Calculated properties

Calculations on a nanosheet of MgP2SnS6 with GGA-PBEsol yield an electron affinity of 3.9 eV. Calculations on the (001) surface plane of Sc2AlN3 (I4/mmm) (t_film = 13.0 Å) with GGA-PBEsol yield an electron affinity of 3.1 eV.